Simulation summary

| Crystal | Space group | System | Method | Remark | Result | experimental value |
|---|---|---|---|---|---|---|
| Fe$_{6}$Ho$_{2}$BC$_{3}$ | P-6m2 | - | PBEsol | doubtful: the run may have ended in a false, metastable or unconverged electronic or spin state | near-Fermi-level density of states (DOS, window half-width ≈ 0.4 eV) 1.552 states/eV per atom; ΔE$_{mix}$ vs. P6/mmm HoFe$_{3}$B$_{2}$ and P6/mmm HoFe$_{3}$C$_{2}$ 2.446 meV atom⁻¹ | - |
| AlCuRhTi | F-43m | Zn incorporated on the Al sublattice (ZnAl), 1 out of 8 | PBEsol | - | near-Fermi-level density of states (DOS, window half-width ≈ 0.4 eV) 0.709 states/eV per atom | - |
| CuNb$_{2}$CS$_{2}$ | P3m1 | - | r²SCAN+SOC | - | near-Fermi-level density of states (DOS, window half-width ≈ 0.4 eV) 0.266 states/eV per atom | - |
| Al$_{3}$Au$_{2}$Y$_{3}$ | P31m | - | r2SCAN | - | near-Fermi-level density of states (DOS, window half-width ≈ 0.4 eV) 0.582 states/eV per atom | - |
| Co$_{9}$Mg$_{2}$Ca | C2/m | Zn incorporated on the Mg sublattice (ZnMg), 1 out of 6 | r2SCAN | - | near-Fermi-level density of states (DOS, window half-width ≈ 0.4 eV) 0.795 states/eV per atom; degree of spin polarisation around E$_{F}$ -64.64 %; net μ$_{spin}$ per cell 44.69 μB; largest local magnetic moment (spin contribution) 1.929 μB | - |
| Ti$_{3}$GeN | Cmcm | neutral Ti vacancy (VTi) (14-fold site), 30-atom supercell | r2SCAN | - | near-Fermi-level density of states (DOS, window half-width ≈ 0.4 eV) 0.529 states/eV per atom | - |
| GaNi$_{4}$La$_{2}$Si$_{3}$ | P-4m2 | neutral Si vacancy (VSi) (4-fold site), 30-atom supercell | OFR2 | - | near-Fermi-level density of states (DOS, window half-width ≈ 0.4 eV) 0.770 states/eV per atom | - |
| BiAu$_{3}$Sr$_{4}$ | I4/mmm | - | PBEsol | - | near-Fermi-level density of states (DOS, window half-width ≈ 0.4 eV) 0.486 states/eV per atom | - |
| GaAl$_{3}$Cu$_{4}$Ag$_{4}$Ti$_{4}$ | P-43m | - | PBEsol | - | near-Fermi-level density of states (DOS, window half-width ≈ 0.4 eV) 0.574 states/eV per atom; ΔE$_{mix}$ vs. F-43m TiAgCuAl and F-43m TiAgCuGa 0.041 meV atom⁻¹ | - |
| CdPd$_{3}$ | P6$_{3}$/mmc | - | HSE06 | - | near-Fermi-level density of states (DOS, window half-width ≈ 0.4 eV) 0.569 states/eV per atom; modulus of rigidity (Hill average) 31.10 GPa; Young's modulus (Voigt–Reuss–Hill average) 86.82 GPa; elastic constant C$_{11}$ 178.8 GPa; elastic constant C$_{12}$ 144.3 GPa; elastic constant C$_{13}$ 91.67 GPa | - |
| ZnNi$_{2}$Co$_{3}$Si$_{9}$ | C2 | middle dopant pair | PBEsol | - | near-Fermi-level density of states (DOS, window half-width ≈ 0.4 eV) 0.339 states/eV per atom | - |
| Y$_{2}$La$_{2}$Ge$_{2}$O | I4/mmm | Cl incorporated on the O sublattice (ClO), 1 out of 5 | r2SCAN | doubtful: the average over energy may be far from the value at the Fermi level itself, and can even change the other way | near-Fermi-level density of states (DOS, window half-width ≈ 0.4 eV) 0.739 states/eV per atom | - |
| SnCu$_{4}$Y$_{2}$Ge$_{3}$ | C222 | Zn incorporated on the Cu sublattice (ZnCu) (site 3 of 3), 1 out of 12 | HSE06 | - | near-Fermi-level density of states (DOS, window half-width ≈ 0.4 eV) 0.231 states/eV per atom | - |
| Pd$_{3}$Ca$_{2}$Si | R-3m | Ge incorporated on the Si sublattice (GeSi), doped with 25% germanium | r²SCAN+SOC | - | near-Fermi-level density of states (DOS, window half-width ≈ 0.4 eV) 0.344 states/eV per atom | - |
| Au$_{2}$Ca$_{4}$Sr | P2$_{1}$/m | - | LDA | - | near-Fermi-level density of states (DOS, window half-width ≈ 0.4 eV) 0.854 states/eV per atom | - |
| CaNi2 | P63/mmc | neutral C interstitial, 36-atom cell | r2SCAN | doubtful: the average over energy may be far from the value at the Fermi level itself, and can even change the other way | near-Fermi-level density of states (DOS, window half-width ≈ 0.4 eV) 0.794 states/eV per atom | - |
| MoTaS$_{4}$ | R3m | - | r2SCAN | - | near-Fermi-level density of states (DOS, window half-width ≈ 0.4 eV) 0.333 states/eV per atom | - |
| Si$_{4}$C | C2/m | - | HSE06 | - | near-Fermi-level density of states (DOS, window half-width ≈ 0.4 eV) 0.069 states/eV per atom | - |
| AlNb$_{4}$C$_{3}$ | P6$_{3}$/mmc | Li incorporated on the Al sublattice (LiAl), doped with 12.5% lithium | HSE06 | - | near-Fermi-level density of states (DOS, window half-width ≈ 0.4 eV) 0.206 states/eV per atom | - |
| SrMo17C18 | R3m | - | PBEsol | - | near-Fermi-level density of states (DOS, window half-width ≈ 0.4 eV) 0.390 states/eV per atom | - |
| Ru$_{2}$LaSb$_{2}$ | P4/nmm | neutral Ru vacancy (VRu) (5-fold site), 30-atom supercell | rMS-RPBEl | - | near-Fermi-level density of states (DOS, window half-width ≈ 0.4 eV) 0.600 states/eV per atom | - |
| Zr2AlN | P63/mmc | - | r2SCAN | - | near-Fermi-level density of states (DOS, window half-width ≈ 0.4 eV) 0.371 states/eV per atom | - |
| MnAl (manganese aluminum) | Pm-3m | - | r²SCAN+rVV10 | - | near-Fermi-level density of states (DOS, window half-width ≈ 0.4 eV) 0.512 states/eV per atom; degree of spin polarisation around E$_{F}$ -37.62 %; largest local magnetic moment (spin contribution) 3.349 μB | MnAl (τ, P4/mmm): ordered moment = 1.94 μB (for Mn) |
| La$_{2}$Mg | Fmmm | - | BLYP | - | near-Fermi-level density of states (DOS, window half-width ≈ 0.4 eV) 1.263 states/eV per atom | - |
| ordered Sc$_{7}$Hf$_{0.5}$Ti$_{0.5}$ | Amm2 | neutral C interstitial (C$_{\mathrm{i}}$), 32-atom supercell | r2SCAN | - | near-Fermi-level density of states (DOS, window half-width ≈ 0.4 eV) 1.500 states/eV per atom | - |
| Hf$_{5}$Si$_{3}$ | P-31m | La incorporated on the Hf sublattice (LaHf) (15-fold site), 1 out of 30 | HSEsol | - | near-Fermi-level density of states (DOS, window half-width ≈ 0.4 eV) 0.368 states/eV per atom | - |
| Pt2Al3 | P-3m1 | Ti substituting for Pt, 1 in 18 | rev-vdW-DF2 | - | near-Fermi-level density of states (DOS, window half-width ≈ 0.4 eV) 0.292 states/eV per atom | - |
| NiSi (nickel monosilicide) | Pmmn | - | HSE12s | - | near-Fermi-level density of states (DOS, window half-width ≈ 0.4 eV) 0.202 states/eV per atom | - |
| BaZnGa | Pnma | - | r²SCAN+SOC | - | near-Fermi-level density of states (DOS, window half-width ≈ 0.4 eV) 0.640 states/eV per atom | - |
| CoMn$_{2}$Ge | F-43m | Rh incorporated on the Co sublattice (RhCo), 1 out of 8 | r2SCAN | doubtful: the run may have ended in a false, metastable or unconverged electronic or spin state | near-Fermi-level density of states (DOS, window half-width ≈ 0.4 eV) 0.522 states/eV per atom; degree of spin polarisation around E$_{F}$ -4.95 %; net μ$_{spin}$ per cell 55.97 μB; largest local magnetic moment (spin contribution) 3.741 μB | - |
| Cu$_{9}$SbAs$_{2}$S$_{12}$ | I-42m | P incorporated on the As sublattice (PAs), 1 out of 4 | r2SCAN | - | near-Fermi-level density of states (DOS, window half-width ≈ 0.4 eV) 0.181 states/eV per atom | - |
| Nb$_{3}$Hf$_{5}$CN$_{7}$ | Pm | neutral Nb vacancy (VNb) (site 3 of 3), 32-atom supercell | r2SCAN | - | near-Fermi-level density of states (DOS, window half-width ≈ 0.4 eV) 0.276 states/eV per atom | - |